| crystal | symmetry | method | remark | total magnetic moment per atom [μB per atom] |
|---|---|---|---|---|
| CeNiIn | P-62m | DFT (r2SCAN) | the magnetic order is undecided | 0.22 |
| tetragonal Li2CN2 | I4/mmm, No. 139 | DFT (r2SCAN) | - | 0.00 |